Simulation summary

* the gas-phase reaction SnMe(OMe)3 → Sn(OMe)3 + Me: PBE0-D3(BJ) initial-state Sn-C bond length for the ligand that is lost 2.107 Å, total Wiberg-Mayer bond order to the dissociating ligand 0.90, relaxed force constant of the dissociating bond 235 N/m, Bader charge of the leaving ligand in the reactant -0.28 e, bond snapping energy (electronic, unrelaxed fragments) 334 kJ mol⁻¹
* the gas-phase reaction Sn(dmp)2 → Sn(dmp) + dmp, dmp: 3-dimethylaminopropyl: PBE0-D3(BJ) initial-state Sn-C bond length for the ligand that is lost 2.241 Å, initial-state Sn-N bond length for the ligand that is lost 2.637 Å, total Wiberg-Mayer bond order to the dissociating ligand 1.09, Bader charge of the leaving ligand in the reactant -0.43 e, bond snapping energy (electronic, unrelaxed fragments) 314 kJ mol⁻¹
* the gas-phase reaction SnMe4 → SnMe3 + Me: PBE0-D3(BJ) initial-state Sn-C bond length for the ligand that is lost 2.149 Å, total Wiberg-Mayer bond order to the dissociating ligand 0.88, relaxed force constant of the dissociating bond 212 N/m, Bader charge of the leaving ligand in the reactant -0.40 e, bond snapping energy (electronic, unrelaxed fragments) 333 kJ mol⁻¹
* gas-phase reaction SnMe2F2 → SnMeF2 + Me: PBE0-D3(BJ) initial-state Sn-C bond length for the ligand that is lost 2.116 Å, total Wiberg-Mayer bond order to the dissociating ligand 0.87, relaxed force constant of the dissociating bond 228 N/m, Bader charge of the leaving ligand in the reactant -0.29 e, bond snapping energy (electronic, unrelaxed fragments) 326 kJ mol⁻¹
* the gas-phase reaction SnHEt3 → SnHEt2 + Et: PBE0-D3(BJ) initial-state Sn-C bond length for the ligand that is lost 2.159 Å, total Wiberg-Mayer bond order to the dissociating ligand 0.87, relaxed force constant of the dissociating bond 203 N/m, Bader charge of the leaving ligand in the reactant -0.38 e, bond snapping energy (electronic, unrelaxed fragments) 308 kJ mol⁻¹
* gas-phase reaction SnMe2(OH)2 → SnMe(OH)2 + Me: PBE0-D3(BJ) initial-state Sn-C bond length for the ligand that is lost 2.125 Å, total Wiberg-Mayer bond order to the dissociating ligand 0.86, relaxed force constant of the dissociating bond 225 N/m, Bader charge of the leaving ligand in the reactant -0.34 e, bond snapping energy (electronic, unrelaxed fragments) 328 kJ mol⁻¹
* gas-phase reaction SnH3(iPr) → SnH3 + iPr: PBE0-D3(BJ) initial-state Sn-C bond length for the ligand that is lost 2.163 Å, total Wiberg-Mayer bond order to the dissociating ligand 0.88, relaxed force constant of the dissociating bond 198 N/m, Bader charge of the leaving ligand in the reactant -0.32 e, bond snapping energy (electronic, unrelaxed fragments) 289 kJ mol⁻¹
* gas-phase reaction SnMe3(OSiH3) → SnMe2(OSiH3) + Me: PBE0-D3(BJ) initial-state Sn-C bond length for the ligand that is lost 2.138 Å, total Wiberg-Mayer bond order to the dissociating ligand 0.86, relaxed force constant of the dissociating bond 217 N/m, Bader charge of the leaving ligand in the reactant -0.37 e, bond snapping energy (electronic, unrelaxed fragments) 330 kJ mol⁻¹
* gas-phase reaction SnEt3 → SnEt2 + Et: PBE0-D3(BJ) initial-state Sn-C bond length for the ligand that is lost 2.183 Å, total Wiberg-Mayer bond order to the dissociating ligand 0.88, relaxed force constant of the dissociating bond 178 N/m, Bader charge of the leaving ligand in the reactant -0.36 e, bond snapping energy (electronic, unrelaxed fragments) 213 kJ mol⁻¹
* gas-phase reaction Sn(vinyl)4 → Sn(vinyl)3 + vinyl: PBE0-D3(BJ) initial-state Sn-C bond length for the ligand that is lost 2.133 Å, total Wiberg-Mayer bond order to the dissociating ligand 0.85, relaxed force constant of the dissociating bond 222 N/m, Bader charge of the leaving ligand in the reactant -0.41 e, bond snapping energy (electronic, unrelaxed fragments) 340 kJ mol⁻¹